DFT results

| Crystal | Symmetry | System | Theory | Remark | Result |
|---|---|---|---|---|---|
| MgAgAlSe3 | Cm | - | PBEsol | - | hole mass (harmonic mean over directions) 0.857 m_e |
| Hf2TiCr3C2 | P3m1 | - | LDA | doubtful: the smearing may have much effect on the result | density of states within about 0.2 eV of the Fermi level 1.313 states/eV per atom; largest spin moment on one atom 0.000 μB |
| Ti3In5 | #65 | - | r2SCAN | - | formation energy -0.2 eV/atom |
| NaSrCoH6 | #216 | - | MACE-MPA-0 (machine-learned potential) | - | formation energy -0.5 eV/atom |
| Te2AsPCl2 | #8 | - | rVV10 | without LO-TO splitting | highest zone-center phonon 305 cm-1 |
| V2Ru | I4/mmm | - | LDA | - | bulk modulus 275 GPa |
| Pb5STe4 | Imm2 | - | LDA | doubtful | electron effective mass 0.89 m_e |
| CdAl2C | #194 | - | r²SCAN+D4 | - | density of states within about 0.2 eV of the Fermi level 0.283 states/eV per atom |
| ordered Mg0.5Cd0.5S0.25Se0.75 | #156 | - | MACE-MPA-0 (machine-learned potential) | - | formation energy -1.0 eV/atom |
| V2Ni3 | Cmcm | - | PBEsol | - | longitudinal speed of sound in a polycrystal 6.281 km/s; transverse speed of sound in a polycrystal 3.100 km/s; elastic Debye temperature 461.7 K |
| Zr4RuAlC2 | #187 | at 4 GPa | PBEsol | - | calculated band gap 0.0 eV |
| Sc3CoCu2 | #123 | on the lattice of Sc3CoAu2 | PBEsol | - | magnetic moment 0.1 μB/atom |
| C12H10Cl2CdN2O4 | #2 | - | HSE06+D3(BJ) | - | calculated band gap 3.9 eV |
| UAgCu4 | F-43m | - | PBEsol | not the ground state | density of states within about 0.2 eV of the Fermi level 2.095 states/eV per atom; spin polarisation near the Fermi level 80.00 %; largest spin moment on one atom 1.444 μB |
| ordered Hf0.5Zr0.5Pt6In | #139 | - | r2SCAN | - | density of states within about 0.4 eV of the Fermi level 0.466 states/eV per atom; shear modulus (Hill average) 85.43 GPa; Young's modulus (Hill average) 228.0 GPa; elastic constant C11 358.2 GPa; elastic constant C12 141.7 GPa; elastic constant C13 187.8 GPa |
| C4H6Se4 | #14 | - | r²SCAN+SOC | - | density of states within about 0.4 eV of the Fermi level 0.155 states/eV per atom |
| MoCoPd2 | P4/mmm | - | MACE-MPA-0 (machine-learned potential) | without LO-TO splitting | highest zone-center phonon 225 cm-1 |
| BaErP2O8 | #164 | - | r2SCAN | - | magnetic moment 0.3 μB/atom |
| Ag2In2GaSn3 | #21 | -1% biaxial strain in the (100) plane | HSE06 | doubtful: it relaxed to a cell whose proportions differ from the given one's by over 8% | volume 23 Å³/atom |
| C4H9N7 | #11 | at 6 GPa | HSEsol | doubtful | hole mass (harmonic mean over directions) 4.507 m_e |
| Co3Ru3Al5Ge | #35 | - | MACE-MPA-0 (machine-learned potential) | - | formation energy -0.6 eV/atom |
| SrCaZr2O6 | P4/mmm | - | MACE-MPA-0 (machine-learned potential) | - | volume 15 Å³/atom |
| HfZr2N | Immm | -1.5% biaxial strain in the (001) plane | r2SCAN | - | longest distance from Zr to its first shell of neighbours 2.265 Å; strain normal to the (001) plane 0.960 % |
| 2H-niobium(IV) sulfide | - | - | r²SCAN+D3(BJ) | - | density of states within about 0.2 eV of the Fermi level 0.886 states/eV per atom |
| NbCo3Zn2 | #123 | - | PBEsol | - | volume 12 Å³/atom |
| Cd3SbBr3 | #6 | - | MACE-MPA-0 (machine-learned potential) | - | formation energy -0.7 eV/atom |
| H5PCl2 | #44 | - | SevenNet-l3i5+D3(BJ) (machine-learned potential) | - | volume 18 Å³/atom |
| Gd2Mn2O7 | #12 | -3.6% uniaxial strain along [100] | PET-OMat-S (machine-learned potential) | - | energy relative to the unstrained cell 5.362 meV/atom; uniaxial stress, positive in tension -3.089 GPa |
| YVNi2Sn2 | R3m | - | MACE-MPA-0 (machine-learned potential) | - | shear modulus (Hill average) 36.10 GPa; Young's modulus (Hill average) 95.74 GPa; elastic constant C11 143.9 GPa; elastic constant C12 64.07 GPa; elastic constant C13 66.98 GPa; elastic constant C33 141.9 GPa |
| Hf3VS8 | #166 | - | LDA | - | density of states within about 0.4 eV of the Fermi level 0.356 states/eV per atom; spin polarisation near the Fermi level 62.20 %; largest spin moment on one atom 0.866 μB |
| ZrVS3Se | Pm | -1.5% uniaxial strain along [010] | rVV10 | - | lattice constant a 5.896 Å; lattice constant b 3.474 Å; lattice constant c 6.162 Å; density 4.175 g/cm³; mean distance to the nearest neighbour 2.466 Å; shortest distance from V to its first shell of neighbours 2.412 Å |
| NaZrPO5 | #15 | - | PBEsol | - | volume 13 Å³/atom |